First-principles data

| formula | system | method | remark | molecular adsorption energy (negative if bound) [eV] |
|---|---|---|---|---|
| amorphous SiO2 with 4.1 OH per nm² | (cyclopentadienyl)tris(dimethylamido)hafnium adsorbed on a full inhibitor layer of 2,2,6,6-tetramethyl-3,5-heptanedione (enol) (bound by Hthd + OH* → C11H19O2* + H2O; 1.4 per nm²), 1.45 nm² cell | HSE06-D3(BJ)//r²SCAN+rVV10 | not checked against measurements; one patch of a glass that a learned potential made; the reference layer relaxed to a lower form; the slab has a lower form | -0.93 |